According to LAK ΔSCF on r2SCAN geometries, a Ga atom (neighbours O at 1.91, 1.92, 2.01 and 2.03 Å; H at 1.61 Å; nearest metal Ga at 2.93 Å; 1.61 Å from the defect) at an O vacancy holding two H (charge +2; as one H on metal and a hydroxyl; the missing O was bonded to 3 Ga; nearest metals Ga at 1.6 Å, Ga at 2.1 Å, Ga at 2.7 Å, Ga at 2.9 Å and In at 3.4 Å) in amorphous InGaZnO4 (cooled at 3 K/ps) (remark: not checked against measurements; a learned potential made the glass; includes a lasting rearrangement of the glass; without the cell's charged background, about 0.2 eV higher per unit of positive charge) has an E_B(Ga 2p) − ⟨E_B(Ga 2p, defect-free film)⟩ of 0.12 eV.